Q: What does r2SCAN with spin–orbit coupling give for Rb2PbP2O7 (C2/c, no. 15)?
A: The VB spin splitting is 0.00 meV, the linear-in-k valence-band spin-splitting parameter is 0.00 eV Å, the conduction-electron spin splitting is 0.00 meV and the spin-splitting parameter α of the conduction band is 0.00 eV Å.

Task: estimate the r2SCAN with spin–orbit coupling result for NaAuP2 (C2/c, no. 15).
Answer: VB spin splitting 0.00 meV, linear-in-k valence-band spin-splitting parameter 0.00 eV Å, conduction-electron spin splitting 0.00 meV and spin-splitting parameter α of the conduction band 0.00 eV Å